formula  space group  case  functional  remark  result
ordered Zr0.5Ti0.5Se3  Pm  -  rVV10  -  density of states within about 0.4 eV of the Fermi level 0.173 states/eV per atom; shear modulus (Hill average) 17.90 GPa; Young's modulus (Hill average) 46.03 GPa; highest zone-centre vibration of the computed cell 301.3 cm⁻¹; Poisson's ratio (Hill average) 0.286
indium antimonide-IV  Cmcm  under uniaxial strain of +1.2% in the [001] direction  HSE06  -  density of states within about 0.4 eV of the Fermi level 0.307 states/eV per atom
V2FeNi9  Immm  -  rVV10  -  density of states within about 0.4 eV of the Fermi level 1.024 states/eV per atom; spin polarisation near the Fermi level -9.50 %; largest spin moment on one atom 2.686 μB
AuGeSb  P2_13  -  PBEsol  doubtful  density of states within about 0.4 eV of the Fermi level 0.372 states/eV per atom
In2Al4N3As3  P3m1  -  vdW-DF2  -  density of states within about 0.4 eV of the Fermi level 0.114 states/eV per atom
ordered GeTe1.5Se0.5  Cm  -  optB88-vdW  -  density of states within about 0.4 eV of the Fermi level 0.455 states/eV per atom
Mn2RuC6P6  P-31m  -  PBEsol+SOC  not the ground state  density of states within about 0.4 eV of the Fermi level 0.173 states/eV per atom; largest spin moment on one atom 4.013 μB; largest orbital moment on one atom, in size 0.006 μB
Pd2RhAl3  P-3m1  -  PBEsol  -  density of states within about 0.4 eV of the Fermi level 0.445 states/eV per atom; shear modulus (Hill average) 44.12 GPa; Young's modulus (Hill average) 122.6 GPa; highest zone-centre vibration of the computed cell 296.3 cm⁻¹; energy of mixing from RhAl and PdAl in the Pm-3m structure 34.54 meV/atom; Poisson's ratio (Hill average) 0.389
RbIr2As2  I4/mmm  -  HSE06  -  density of states within about 0.4 eV of the Fermi level 0.229 states/eV per atom
ordered Ba2In0.5Ga2.5Si  Imm2  -  r2SCAN+D3(BJ)-ATM  -  density of states within about 0.4 eV of the Fermi level 0.489 states/eV per atom
Yb4Ag3PtSb4  P-43m  -  PBEsol  doubtful  density of states within about 0.4 eV of the Fermi level 5.530 states/eV per atom
Na2AgPoF  P4/mmm  -  PBEsol  -  density of states within about 0.4 eV of the Fermi level 0.104 states/eV per atom
SnCd5Se5Te  P3m1  -  TPSS  -  density of states within about 0.4 eV of the Fermi level 0.145 states/eV per atom
Cu3PtCd8  Pm-3m  -  r2SCAN  -  density of states within about 0.4 eV of the Fermi level 0.387 states/eV per atom; highest zone-centre vibration of the computed cell 168.8 cm⁻¹; energy of mixing from PtCd2 and CuCd2 in the Fm-3m structure 9.366 meV/atom
Cu2Ag2In  Cm  -  HSE06  -  density of states within about 0.4 eV of the Fermi level 0.237 states/eV per atom; highest zone-centre vibration of the computed cell 170.5 cm⁻¹
Sr2Mn2SnGe  Imma  -  rev-vdW-DF2+SOC  not the ground state  density of states within about 0.4 eV of the Fermi level 0.876 states/eV per atom; largest spin moment on one atom 3.283 μB; largest orbital moment on one atom, in size 0.038 μB